According to CHGNet 0.3.0 (machine-learned potential), the (010) surface of HfWO4 (Cmmm) (3.5 Å film) has an E_surf of 1.13 J/m2.